Computed values

* Mg₃HgZn₂Te₆ in P3m1: PBEsol elastic constant C13 27.15 GPa, elastic constant C33 73.94 GPa, elastic constant C44 11.15 GPa, Poisson's ratio (Hill average) 0.345, longitudinal speed of sound in a polycrystal 3.402 km/s, transverse speed of sound in a polycrystal 1.656 km/s
* TiSnO in P3m1, on the lattice of HfSnO: LDA calculated band gap 0.00 eV
* Zr₂VMn in R-3m, on the lattice of Zr2VW: optB86b-vdW density of states within about 0.4 eV of the Fermi level 1.298 states/eV per atom, largest spin moment on one atom 1.951 μB
* MgHg4STe4 in I-4m2, -1.5% biaxial strain in the (001) plane: B3PW91 calculated smallest direct gap 0.731 eV